Calculations on Ba2PCl (R-3m) with DD-r2SCANH with spin-orbit coupling yield an offset of the lowest direct gap above the band gap computed with DD-r²SCANH of 0.00 eV. Calculations on Ba2Mg(BO3)2 (R-3m) with DD-r2SCANH with spin-orbit coupling yield an offset of the lowest direct gap above the band gap computed with DD-r²SCANH of 0.00 eV. Calculations on Li2HfN2 (P-3m1) with DD-r2SCANH with spin-orbit coupling yield an offset of the lowest direct gap above the band gap computed with DD-r²SCANH of 0.88 eV. With DD-r2SCANH, we obtain for ScAlCO (P6_3mc) an offset of the lowest direct gap above the band gap computed with DD-r²SCANH of 1.27 eV. Calculations on TlAlF4 (C2/c) with DD-r2SCANH with spin-orbit coupling yield an offset of the lowest direct gap above the band gap computed with DD-r²SCANH of 0.25 eV. Calculations on NaLiNb2N4 (R-3m) with DD-r2SCANH with spin-orbit coupling yield an offset of the lowest direct gap above the band gap computed with DD-r²SCANH of 0.34 eV. With DD-r2SCANH with spin-orbit coupling, we obtain for Ge3SeS2 (Pnma) an offset of the lowest direct gap above the band gap computed with DD-r²SCANH of 0.00 eV. Calculations on BaPbHf2O6 (Fm-3m) with DD-r2SCANH with spin-orbit coupling yield an offset of the lowest direct gap above the band gap computed with DD-r²SCANH of 0.00 eV.